Calculations on the gas-phase dissociative electron attachment e⁻ + 1,2,4,5-C6H2F4 → C6HF4⁻ (SMILES Fc1[c]c(F)c(F)cc1F) + H (parent molecule: 1,2,4,5-tetrafluorobenzene) with ωB97M-V//ωB97X-D3(BJ) (remark: not checked against measurements) yield a thermochemical threshold energy at 0 K of 2.06 eV. With B2GP-PLYP-D3(BJ)//ωB97X-D3(BJ), we obtain for the gas-phase dissociative ionization e⁻ + RhCp(PMe3) → Rh(PMe3) + Cp⁺ + 2 e⁻ (remark: not checked against measurements; a ground state's spin is unsure) a thermochemical threshold energy at 0 K of 11.13 eV.